Calculated properties

Task: estimate the HSE06 result for Cl substituting for S (1-fold site) in PbN2S2 in P212121 (1 in 16).
Answer: calculated max. energy gap near E_F 1.483 eV and calculated highest occupied to lowest unoccupied eigenvalue gap 0.000 eV

Q: What does mBEEF give for RuCo4Cu9 in P-6m2?
A: The D(E) averaged from about 0.4 eV below to about 0.4 eV above E_F is 0.580 states/eV per atom, the near-E_F spin polarization is -32.43 % and the max. atomic spin moment m_s is 1.905 μB.

Task: estimate the HSE06 result for the (110) surface of Co5Pt4 in I4/mmm (11.1 Å film) (remark: doubtful: the cells may be in different spin or electronic states, so their differences needn't come from the stated change).
Answer: total magnetic moment per atom 1.37 μB/atom

Q: What does r2SCAN give for a neutral Mg vacancy (site 3 of 3) in Mg3Hg2ZnTe6 in P3m1 (36-atom cell)?
A: The mean outward relaxation of the nearest neighbours around the defect is -0.129 Å and the largest displacement of a host atom is 0.148 Å.

Task: estimate the PET-OMat-S (machine-learned potential) result for the (0 1 0) face of MgHg2SSe2 in Cmc21 (slab thickness = 3.6 Å).
Answer: surface energy per unit area 0.19 J/m2

Q: What does PBEsol give for the (0 1 0) face of Ca2Cu2Sn in C2/c (slab thickness = 5.6 Å)?
A: The surface energy per unit area is 0.80 J/m2.

Q: What does MS-B86bl give for a neutral H interstitial defect in La2O in P4/mmm (supercell of 24 atoms)?
A: The D(E) averaged from about 0.4 eV below to about 0.4 eV above E_F is 0.837 states/eV per atom.

Task: estimate the r2SCAN result for the (1 1 0) face of BaCaZn in P4/mmm (slab thickness = 8.2 Å) (remark: doubtful).
Answer: D(E) averaged from about 0.2 eV below to about 0.2 eV above E_F 1.011 states/eV per atom

Task: estimate the PBEsol result for La2Y2Zn3Ga in R3m.
Answer: v_L (polycrystal) 3.932 km s⁻¹, transverse elastic wave velocity in the polycrystal 2.133 km s⁻¹ and Debye temperature from elastic wave velocities 246.8 K

Task: estimate the r2SCAN result for the (0 0 1) face of Zr2CuSi4 in Cmcm (slab thickness = 3.7 Å).
Answer: surface energy per unit area 1.55 J/m2

Task: estimate the r2SCAN result for the (0 1 0) face of Y3Pt2Ni in P21/m (slab thickness = 8.7 Å).
Answer: average nearest-neighbor distance 2.727 Å, film thickness t from the outermost nuclear positions 6.446 Å and shortest interatomic contact 2.554 Å

Task: estimate the HISS result for 2H-cuprous aluminate.
Answer: calculated max. energy gap near E_F 4.465 eV and calculated highest occupied to lowest unoccupied eigenvalue gap 4.465 eV

Q: What does r2SCAN give for the (1 1 0) face of Sr4CaTe5 in I4/mmm (slab thickness = 9.8 Å)?
A: The CBM depth below vacuum is 2.40 eV.

Task: estimate the r²SCAN+SOC result for ZrNi4P2 in P42/mnm (remark: doubtful: the average over energy may be far from the value at the Fermi level itself, and can even change the other way).
Answer: D(E) averaged from about 0.4 eV below to about 0.4 eV above E_F 0.680 states/eV per atom

Task: estimate the HSE06 result for Sn replacing Al in Zr3In2Al in P4/mmm (1 in every 4 substituted) (remark: doubtful: it includes the strain energy of another functional's geometry).
Answer: energy of substitution 0.00 eV

Q: What does r2SCAN give for the (001) surface of Pd8AuZn2 in C2/m (11.8 Å film)?
A: The D(E) averaged from about 0.2 eV below to about 0.2 eV above E_F is 0.794 states/eV per atom.

Task: estimate the r²SCANh result for UCu2P2O10 in C2/m (remark: doubtful).
Answer: calculated max. energy gap near E_F 3.042 eV

Q: What does r²SCAN+D3(BJ) give for AlGa3Te10 in P1?
A: The m_h* (harmonic average over directions) is 0.309 m0 and the mixing enthalpy with respect to C2/m Al2Te5 and C2/m Ga2Te5 is 0.719 meV atom⁻¹.

Q: What does r²SCAN+SOC give for CaGa4 in P-1?
A: The D(E) averaged from about 0.4 eV below to about 0.4 eV above E_F is 0.186 states/eV per atom.

Q: What does WC give for a neutral F vacancy defect (4-fold site) in Rb2NaNbOF5 in I4mm (supercell of 30 atoms) (remark: doubtful: the average over energy may be far from the value at the Fermi level itself, and can even change the other way)?
A: The D(E) averaged from about 0.4 eV below to about 0.4 eV above E_F is 0.366 states/eV per atom.

Q: What does HSEsol+SOC give for neutral In on the Al site (next to 11 Al and 1 In) in InAl8 in I4/mmm (supercell of 27 atoms) (remark: doubtful)?
A: The D(E) averaged from about 0.4 eV below to about 0.4 eV above E_F is 0.390 states/eV per atom.

Task: estimate the PET-OMat-S (machine-learned potential) result for Co4Al2Si3Ge in Cm.
Answer: atomic volume 12.8 Å^3/atom

Task: estimate the PBEsol result for Zn replacing Ga in FeRhCoGa in F-43m (1 in every 8 substituted).
Answer: M_tot per cell 38.35 μB and max. atomic spin moment m_s 3.010 μB

Q: What does r²SCAN+D3(BJ) give for a neutral Hg vacancy defect (site 1 of 4) in CdHg2Te3 in P3m1 (36-atom supercell, referenced to the pure elements) (remark: doubtful: it includes the strain energy of another functional's geometry)?
A: The defect formation energy is 1.79 eV.

Q: What does r2SCAN give for the (0 1 0) face of CdZn2STe2 in Imm2 (slab thickness = 12.8 Å)?
A: The calculated lowest direct bandgap is 1.436 eV.

Task: estimate the LDA result for the (1 0 0) face of LaCoBN in P4/nmm (slab thickness = 16.6 Å).
Answer: calculated energy band gap 0.00 eV

Task: estimate the MS-B86bl result for In2Ga4Te5Se in Cm.
Answer: calculated energy band gap 1.08 eV

Q: What does r2SCAN give for CoPdNi3 in Cm?
A: The total magnetic moment per atom is 0.87 μB/atom.

Q: What does PET-OMAD-S (machine-learned potential) give for Ti10Ga6N in P-31m?
A: The ΔH_f is -0.70 eV per atom.

Task: estimate the mBEEF result for the (10-10) face of Mg4Rh2Ag3 in P-3m1 (slab thickness = 3.8 Å) (remark: doubtful: it includes the strain energy of another functional's geometry).
Answer: surface energy per unit area 1.27 J/m2

Task: estimate the PBEsol+DMFT result for the (0 0 1) face of NiWO4 (nickel tungstate) in P21/c (slab thickness = 7.5 Å) (remark: doubtful: the cell's symmetry or starting geometry may have kept it from a lower structure).
Answer: calculated energy band gap 2.32 eV
In experiments on bulk NiWO4 (wolframite, P2/c), the band gap is 2.97 eV.

Task: estimate the LDA result for V substituting for Cr in HfZrCr4 in F-43m (1 in 16).
Answer: energy of substitution 0.06 eV